DFT results

When tetragonal HgBeTe2 in I-42d is calculated with r2SCAN's harmonic phonons, the band-gap ZPR (fixed lattice, r2SCAN phonons) is -63 meV and the electron–phonon band gap shift at 300 K from r2SCAN phonons, excluding thermal expansion is -163 meV.